Calculated properties

Calculations on an individual Pb atom on the (110) surface of Rh with GGA-PBEsol yield a nearest-neighbour distance to Rh at the saddle point for the most facile hop of 2.62 angstrom, a height h at the TS of the most favorable hop, above the top atom of the clean surface of 1.68 angstrom, a Bader charge in the transition state (TS) of the easiest hop of 0.47 e and an absolute Hirshfeld spin moment of the adatom at the saddle point of the easiest hop of 0.00 μB.